DFT results

In8Se in I4/mmm, (211) surface; r²SCAN+rVV10; E_vac − EF: 4.3 eV
HoZnIn5 in P4/mmm, (113) surface; r²SCAN+rVV10; E_vac − EF: 4.1 eV
Sc₃PtSi₃(101) slab in No. 62; r2SCAN; E_vac − EF: 3.6 eV
Sc₃IrZn₂(010) slab in No. 65; r2SCAN; E_vac − EF: 4.0 eV
LaSnO(113) slab in No. 129; r²SCAN+rVV10; E_vac − EF: 2.9 eV
Hf3SnC in Cmcm, (130) surface; r2SCAN; E_vac − EF: 4.0 eV
Li₃ScIn₄(11-20) slab in No. 166; r2SCAN; E_vac − EF: 3.9 eV
nickel(100) slab in No. 225; r2SCAN; E_vac − EF: 5.0 eV; vs measured: work function 5.22 eV (fcc, single crystal, (100) face, photoemission)
La₄Ge₂Bi(100) slab in No. 122; r2SCAN; E_vac − EF: 2.1 eV
Ta3Si in P42/n, (110) surface; r2SCAN; E_vac − EF: 3.8 eV
Mg₆Pd(111) slab in No. 63; r2SCAN; E_vac − EF: 3.8 eV
ScZnAl2 in P4/mmm, (221) surface; r2SCAN; E_vac − EF: 3.9 eV
FePd₅(010) slab in No. 65; r2SCAN; E_vac − EF: 4.8 eV
Li₂BaMg₁₀(110) slab in No. 69; r2SCAN; E_vac − EF: 3.2 eV
yttrium hexaboride(111) slab in No. 221; r2SCAN; E_vac − EF: 4.2 eV; vs measured: YB6 (Pm-3m): work function 2.22 eV (extrapolated to 0 K; increases linearly with temperature, thermionic emission)
Hf₄GaN₂(10-10) slab in No. 194; r2SCAN; E_vac − EF: 3.7 eV
Pd₆Ag₂P(111) slab in No. 225; r2SCAN; E_vac − EF: 4.8 eV
CsPt₂P₂(11-2) slab in No. 12; r2SCAN; E_vac − EF: 3.7 eV
Fe₃Co₄Ge(0001) slab in No. 166; r2SCAN; E_vac − EF: 4.6 eV
CdSn₂As₂(10-11) slab in No. 166; r²SCAN+rVV10; E_vac − EF: 4.7 eV
Y₃NiGe₂(201) slab in No. 62; r²SCAN+rVV10; E_vac − EF: 3.7 eV
ErNiRh2B in P4/mmm, (110) surface, no spin; r2SCAN; E_vac − EF: 3.7 eV
Ta2Si in I4/mcm, (310) surface; r2SCAN; E_vac − EF: 4.2 eV
Ti₅Sn₃O(10-12) slab in No. 193; r2SCAN; E_vac − EF: 4.2 eV
Sc₃TaRu₄(100) slab in No. 139; r2SCAN; E_vac − EF: 4.1 eV
dizirconium silicide(112) slab in No. 140; r2SCAN; E_vac − EF: 3.3 eV
BaCu3Se3 in Immm, (001) surface; r2SCAN; E_vac − EF: 2.1 eV
Ba₃Ag₃Zn(113) slab in No. 12; r2SCAN; E_vac − EF: 2.5 eV
HfZrN₂(110) slab in No. 123; r2SCAN; E_vac − EF: 2.1 eV
6H-perovskite LiBa₃Ir₂O₉(10-10) slab; r2SCAN; E_vac − EF: 3.2 eV
Hf₅O₂(20-1) slab in No. 15; r2SCAN; E_vac − EF: 4.3 eV
Sc₂Hf₃N₄(201) slab in No. 12; r2SCAN; E_vac − EF: 3.2 eV